According to DFT-LDA, CaMgSi2Al (space group No. 119) (remark: doubtful: it includes the strain energy of another functional's geometry) has a ΔH_f of -0.3 eV per atom.
At the PBEsol+SOC level, Cs2CaI4 (space group I4/mmm) shows an electron effective mass m* of 0.61 m_e.
According to r²SCAN, Ca2PtSn (space group No. 123) has an atomic volume of 24 Å³ per atom.
According to MACE-MPA-0 (machine-learned potential), MoFe4 (space group I4/m) (remark: without LO-TO splitting) has a highest-frequency Γ mode without LO–TO splitting of 263 cm⁻¹.
At the GGA-PBEsol level, Ge4As7N (space group R3) shows a ΔH_f of 0.2 eV per atom.
According to DFT-LDA, ordered Cd0.5Hg0.5Se0.75Te0.25 (space group No. 156) (remark: without LO-TO splitting) has a highest-frequency Γ mode without LO–TO splitting of 197 cm⁻¹.
At the r2SCAN+rVV10 level, NiAs-type scandium monotelluride (space group No. 194) (remark: doubtful: it includes the strain energy of another functional's geometry) shows a ΔH_f of -1.4 eV per atom.
At the HISS level, TaMo2Mn (space group No. 71) shows a DOS near E_F (about ±0.2 eV) of 0.392 states/eV per atom and an avg. Fermi velocity v_F of 7.551 10⁵ m/s.
At the HSE level, ordered In0.5Ga0.25Al0.25Sb0.5P0.5 (space group No. 1) shows a calculated E_gap of 1.3 eV.
At the r²SCAN level, Y6BiO12 (space group No. 148) (uniaxial strain ε = -0.8% along [0001]) shows an atomic volume of 14 Å³ per atom.
According to WC, ScAgGa (space group No. 44) (remark: doubtful: it includes the strain energy of another functional's geometry) has a ΔH_f of -0.5 eV per atom.
At the HISS level, Nb3W (space group No. 223) shows an atomic volume of 18 Å³ per atom.